(1-11)-oriented La2MgMoO6 surface (P-1), top layer 2 O, then O, from the bulk band edges; r²SCAN+U; electron affinity χ 3.18 eV
(10-10)-oriented MnSe surface (P63mc), top layer MnSe, then MnSe, from the bulk band edges; r2SCAN meta-GGA; electron affinity χ 3.83 eV
(110)-oriented double perovskite Ba2InNbO6 surface, top layer 2 O, then Ba2InNbO2, from the bulk band edges; HSE06 hybrid DFT; electron affinity χ 1.88 eV
BaZn3ScGaO7 (P63mc), (11-20) surface, ending in half a plane of Zn2O4 over BaZnScGaO3, from the bulk band edges; r2SCAN meta-GGA; electron affinity χ 3.18 eV
(20-1)-oriented Ag2CdGeSe2Te2 surface (C2), top layer Te, then Ge, from the bulk band edges; HSE06 hybrid DFT; electron affinity χ 4.85 eV
(0001)-oriented HfS2 surface (R-3m), top layer S, then Hf, S and S, from the bulk band edges; HSE06 hybrid DFT; electron affinity χ 5.07 eV
ZnSeO3 (Pbca), (100) surface, ending in O over Se, from the bulk band edges; HSE06 hybrid DFT; electron affinity χ 2.47 eV
(110)-oriented GeHfO6Sr2 surface (P4/mmm), top layer a half-occupied layer of O, then Sr2HfGeO2, from the bulk band edges; HSE06 hybrid DFT; electron affinity χ 3.41 eV
YCu7O12 (Im-3), (211) surface, ending in O over YCu (out of YCu3), O, O and O, from the bulk band edges; r2SCAN meta-GGA; electron affinity χ 5.58 eV
(011)-oriented CsH4NO surface (P21/c), top layer H, then 2 H (out of 3 H), H (out of 3 H) and NO, from the bulk band edges; HSE06 hybrid DFT; electron affinity χ -0.55 eV
(10-13)-oriented Ba3OS2 surface (P-3m1), top layer a half-occupied layer of O, then Ba, from the bulk band edges; r²SCAN+rVV10; electron affinity χ 1.63 eV
(10-14)-oriented Mn3O7Zn surface (R-3), top layer a half-occupied layer of O, then O, a half-occupied layer of Zn, Mn, a half-occupied layer of O and Mn, from the bulk band edges; r²SCAN+U; electron affinity χ 4.96 eV